Crystal  Symmetry  Case  Method  Remark  Formation energy [eV atom⁻¹]
BiFeO3  Pm-3m  -  DFT-PBE  -  -1.06
C₃TaWZr  P3̄m1  P3̄m1 configuration, 33% heteroatomic pairs  DFT (LDA)  doubtful: it includes the strain energy of another functional's geometry  -0.52